Calculated properties

| Compound | Symmetry | Case | Functional | Remark | Isotope shift of the harmonic wavenumber (D in place of the defect's H) [cm-1] | Harmonic H/D wavenumber ratio (D in place of the defect's H) |
|---|---|---|---|---|---|---|
| diamond cubic Si | Fd-3m | Se on Si's site next to interstitial H, charge 0, C3v symmetry, local vibrational mode: the 2nd highest of 2, a bend or wag of H across its bond to Si, 2-fold degenerate | r²SCAN | a nearby empty level may soften the modes too much | -228.1 | 1.398 |